DFT results

- trigonal Al₄YMg in P3̄m1, no. 164: r²SCAN+rVV10+SOC DOS within ~0.4 eV of EF 0.426 states/eV per atom
- tetragonal SnIn₂ZnSr in I4mm, no. 107, (100) face, t_film = 7.1 Å: DFT (r2SCAN) (remark: doubtful) DOS within ~0.2 eV of EF 0.414 states/eV per atom
- tetragonal SnBe₂GeP₄ in I4̄, no. 82, (100) face, t_film = 10.5 Å: DFT-PBEsol (remark: doubtful: the cells may differ in a second way, such as a distortion that only some of them made, so their differences needn't come from the stated change) EA 4.34 eV
- monoclinic TiSi₂ in P2₁/m, no. 11: rSCAN DOS within ~0.4 eV of EF 0.266 states/eV per atom
- Ta2WC3 in I4/mmm: PET-OMAD-S (machine-learned potential) heat of formation -0.38 eV atom⁻¹
- tetragonal SnIn₂CuAu₂ in P4̄m2, no. 115, substitutional lead on the indium site (Pb_{In}) (4-fold site), sublattice concentration 1/8: hybrid DFT (HSE06) (remark: doubtful: it includes the strain energy of another functional's geometry) energy of substitution 0.46 eV
- NbW in Cmmm, (010) surface, 4.5 Å film: hybrid DFT (HSE06) work function Φ 4.66 eV
- tetragonal SnCoRh₂ in I4/mmm, no. 139, (100) face, t_film = 4.0 Å: DFT-PBEsol (remark: doubtful) DOS within ~0.2 eV of EF 1.249 states/eV per atom
- trigonal Ir₃NbRu₆Cu₆ in P3m1, no. 156: DFT (r2SCAN) density ρ 12.82 g/cm3, average nearest-neighbor distance 2.579 Å, lattice parameter a 5.403 Å, unit-cell edge length c 8.490 Å, average bond length from Ir to its 12 closest atoms 2.678 Å, average bond length from Nb to its 12 closest atoms 2.686 Å
- zircon-type HfSiO₄, substitutional cadmium on the silicon site (Cd_{Si}), sublattice concentration 1/6: mBJ total magnetic moment per cell 2 μB, max. atomic spin moment ms 0.592 μB
- FeAg5PdCu2 in Fmm2: MACE-MPA-0 (machine-learned potential) V/N 15.9 Å³ per atom
- TiHfZrTaSe8 in Cm: DFT (LDA) (remark: doubtful: it includes the strain energy of another functional's geometry) mixing energy relative to TiHf₂TaSe₈ and TiZr₂TaSe₈ in the C2/m structure -0.225 meV/atom